| Compound | Symmetry | Method | Result |
|---|---|---|---|
| Y2ICl2 | C2/m, monoclinic | hybrid DFT (HSE06) | calculated band-gap energy 1.11 eV |
| Sr2FeVO6 | Fm-3m, cubic | DFT (r2SCAN) | volume 11.6 Å³ per atom |
| Mn2BiAs | P-6m2, hexagonal | DFT (r2SCAN) | total magnetic moment per atom 1.96 μB per atom |
| HfZr2I6 | C2/m, monoclinic | hybrid DFT (HSE06) | calculated min. direct gap 0.72 eV |